Simulation summary

r²SCAN predicts that Na3PoF (space group Pm-3m) has an energy separation between the two highest valence bands of 1.08 eV.
r²SCAN predicts that Pd3Ge4 (space group R-3m) has an ε2^inter(0.5 eV) of 51, an ε2^inter(0.75 eV) of 40, an ε2^inter(1 eV) of 41, an ε2^inter(1.25 eV) of 35, an ε2^inter(1.5 eV) of 22 and an ε2^inter(2 eV) of 17.
r²SCAN predicts that Zn3CuPt2Hf3 (space group P-62m) has a Hf 5d orbital occupancy per atom of 3.3, a mean energy of the filled hafnium 5d states measured from the Fermi level of -2.74 eV, a Pt 5d orbital occupancy per atom of 8.9, a mean energy of the filled platinum 5d states measured from the Fermi level of -4.34 eV, a Cu 3d orbital occupancy per atom of 9.7 and a mean energy of the filled copper 3d states measured from the Fermi level of -3.34 eV.
r²SCAN gives Cu3Si (tricopper silicide) (space group P63/mmc) an ε2^inter(0.5 eV) of 69, an ε2^inter(0.75 eV) of 23, an ε2^inter(1 eV) of 10, an ε2^inter(1.25 eV) of 6.6, an ε2^inter(1.5 eV) of 5.4 and an ε2^inter(2 eV) of 12.
r²SCAN predicts that TaMnCo (space group Imma) has an average imaginary part of the interband relative permittivity (800–2500 nm) of 44.
r²SCAN predicts that ordered Sr0.5Ca0.5Ag5 (space group Pmmm) has a volume-normalised absorption cross-section of a small spherical particle in water over 400–700 nm of 58 μm²/μm³ and a volume-normalised absorption cross-section of a small spherical particle in water over 700–1350 nm of 2.8 μm²/μm³.
r²SCAN gives GaZn2PdLa (space group Imm2) a reflectance (λ = 450 nm) of 52 %, a reflectance (λ = 550 nm) of 52 %, a reflectance (λ = 633 nm) of 64 % and a reflectance (λ = 650 nm) of 65 %.
r²SCAN predicts that ordered CoAs0.5P0.5 (space group P21/m) has an average volume per atom of 12 A^3/atom.